HSE06 run on Cu2ScGaO4 in P2/m finished: calculated least direct gap = 3.06 eV, density = 5.33 g/cm³, energy above competing phases = 36 meV/atom
r2SCAN run on TiTa2O3 in P4/mmm finished: net magnetic moment = 0.00 μB/atom
r2SCAN run on ZnUO4 in Pbcn finished: formation energy = -2.69 eV/atom
r2SCAN+rVV10 run on Ta2FeCoGeSb in I2_12_12_1, (010) surface, spin-restricted finished: surface energy = 2.87 J/m2
r2SCAN run on Li2IrO3 in P21/m finished: net magnetic moment = 0.00 μB/atom
r2SCAN run on W2Ni2B2H in Amm2, spin-restricted finished: density = 13.05 g/cm³, cohesive energy = 5.89 eV/atom, states at Fermi level = 0.424 per eV per atom
HSE06 run on PbTiO3 in Fd-3m finished: density = 7.56 g/cm³, energy above competing phases = 224 meV/atom; vs experimental value: PbTiO3 (P4mm): density 7.9 g/cm³ (single crystal)
r2SCAN run on Ta36N36H in Pm, spin-restricted finished: volume = 11.0 Å³/atom